Calculated properties

With r2SCAN+rVV10 shifted to the HSE06 gap, we obtain for C13H17ClN4O4 (P21, monoclinic) a refractive index at 589 nm (at 41° from a) of 1.58, a refractive index at 589 nm (along b) of 1.79 and a refractive index at 589 nm (at 48° from c) of 1.86. With r2SCAN+rVV10 shifted to the HSE06 gap, we obtain for C10H5ClO3 (P-1) a refractive index at 589 nm (at 17° from b) of 1.55, a refractive index at 589 nm (at 16° from a) of 2.06 and a refractive index at 589 nm (at 15° from c) of 2.19. Calculations on BaCu2V2O8 (P-1, triclinic) with r2SCAN shifted to the HSE06 gap yield a refractive index at 589 nm (at 62° from a) of 2.06, a refractive index at 589 nm (at 24° from c) of 2.10 and a refractive index at 589 nm (at 27° from b) of 2.17. With r2SCAN+rVV10 shifted to the HSE06 gap, we obtain for AmICl (Pnma) a refractive index at 589 nm (along a) of 2.42, a refractive index at 589 nm (along b) of 2.47 and a refractive index at 589 nm (along c) of 2.37.